At the LDA level, Se-site P (site 2 of 2) in trigonal Ga3InS2Se2 in P3m1 (1-in-8 replacement) (remark: doubtful) shows a net magnetic moment of the simulation cell (spin only) of 0.002 μB and a largest single-site spin moment (m_max) of 0.000 μB.
According to PBEsol, a (110)-oriented surface of tetragonal HfN2Zr in P4/mmm (4.5 Å thick layer) has a work function Φ of 2.83 eV.